DFT results

compound & space group & functional & remark & DD-r²SCANH E$_{g}$(min. direct) − E$_{g}$(fundamental) [eV] \\
\hline
Ca$_{2}$CdZn$_{2}$Se$_{5}$ & I$\bar{4}$m2 & DD-r²SCANH with spin-orbit coupling & - & 0.00 \\
NaLuCl$_{4}$ & Pbcn & DD-r²SCANH with spin-orbit coupling & - & 0.06 \\
Na$_{2}$LiAlP$_{2}$ & Ibam & DD-r²SCANH & - & 0.36 \\
Pb$_{6}$GeO$_{8}$ & F$\bar{4}$3m & DD-r²SCANH with spin-orbit coupling & - & 0.16 \\
RbSmGeSe$_{4}$ & P2$_{1}$2$_{1}$2$_{1}$ & DD-r²SCANH & 4f levels left out & 0.06 \\
Li$_{4}$Sn$_{3}$Se$_{8}$ & R$\bar{3}$m & DD-r²SCANH with spin-orbit coupling & - & 0.05 \\
Zr3SnO8 & P1 & DD-r²SCANH with spin-orbit coupling & - & 0.02 \\
ordered Cd$_{0.25}$Zn$_{0.75}$S & P$\bar{4}$3m & DD-r²SCANH with spin-orbit coupling & - & 0.00 \\